Calculated properties

1. alpha-PbO2-type SnO2 (Pbcn), -0.75% uniaxial strain along [100]: PBEsol (remark: doubtful) average high-frequency dielectric constant 4.823, long-wavelength index of refraction (isotropic average) 2.196; vs experiment: unstrained SnO2 (P42/mnm): refractive index = 2 (at 589 nm); unstrained SnO2 (rutile, P42/mnm): electronic permittivity = 4
2. PbGe2C3 (P3m1): WC (remark: doubtful: it includes the strain energy of another functional's geometry) heat of formation 0.9 eV per atom
3. SnGeSb4S8 (Cm), on the lattice of SnGeSb4Se8: PBE computed direct gap E_g,dir 0.387 eV
4. Al2NiNb (I-4m2), +3% biaxial strain in the (001) plane: PBEsol frequency of the lowest Γ-point optical mode (negative values denote imaginary frequencies) 117.7 cm⁻¹
5. HgCd3S4 (P3m1), +2% uniaxial strain along [11-20]: r2SCAN hole effective mass m_h* harmonically averaged over directions 0.306 m₀, E(ε) − E(0) 1.373 meV/atom, uniaxial stress (tension positive) 0.916 GPa
6. TaCoPtAs3 (Pmc2_1): PBE heat of formation -0.3 eV per atom
7. MnIrSr2O6 (P2_1/c): PBE+U magnetic moment per atom 0.2 μB per atom
8. ZnPbCs2Br6 (P4/mmm): PBEsol electron effective mass m* 0.35 m₀
9. TiWN2 (P-6): PBE mean atomic volume 11 Å^3/atom
10. Mo2W2S7Se (Pm): GFN1-xTB (tight binding) mean atomic volume 17 Å^3/atom
11. NbZrN2 (P4/mmm): PBE mean atomic volume 12 Å^3/atom
12. PtRu2 (C2/m): r2SCAN shortest Pt–X distance (X in the first shell) 2.665 angstrom, maximum first-shell Pt–neighbour separation r_max 2.814 angstrom
13. Al2NP (P3m1): PBE mean atomic volume 15 Å^3/atom
14. PdNi (R-3m), +1.5% biaxial strain in the (0001) plane: SevenNet-0 (machine-learned potential) mean atomic volume 14 Å^3/atom
15. PbCdZnO3 (P4mm), at 3 GPa: r2SCAN+rVV10 computed band gap 0.0 eV
16. HgCdS2 (P3m1), +2% uniaxial strain along [0001], other dimensions held: PET-MAD-S 1.6 (machine-learned potential) (remark: without LO-TO splitting) highest optical phonon frequency at Γ 281 cm⁻¹
17. Hf5Sc (P-62m), at 4 GPa: r2SCAN near-Fermi-level density of states (DOS, window half-width ≈ 0.2 eV) 0.582 states/eV per atom
18. AlFeBi2O6 (P4/mmm): r2SCAN (remark: doubtful) magnetic moment per atom 0.5 μB per atom
19. Sn2Hg2S3Te (Pmmm): PET-OMat-S (machine-learned potential) Voigt–Reuss–Hill shear modulus 19.37 GPa, isotropic Young's modulus in the Voigt–Reuss–Hill (VRH) scheme 51.57 GPa
20. SnSi7C8 (P3m1): PBEsol unit-cell parameter a 3.136 angstrom, c 20.64 angstrom, density ρ 3.887 g cm⁻³, mean nearest-neighbour (NN) spacing 1.896 angstrom, shortest Si–X distance (X in the first shell) 1.848 angstrom, maximum first-shell Si–neighbour separation r_max 1.915 angstrom
21. SnMoTe4 (P3m1): LDA (remark: doubtful: it includes the strain energy of another functional's geometry) heat of formation 0.0 eV per atom
22. O2-CoLiO2 (P6_3mc), -1.5% biaxial strain in the (0001) plane: HSE06 computed direct gap E_g,dir 4.258 eV
23. SnZnBr6, sheet, +2% biaxial strain in its plane: PBEsol E_vac − E_VBM 7.2 eV
24. SnZnO2 (I4mm): SevenNet-0+D3(BJ) (machine-learned potential) (remark: without LO-TO splitting) highest optical phonon frequency at Γ 464 cm⁻¹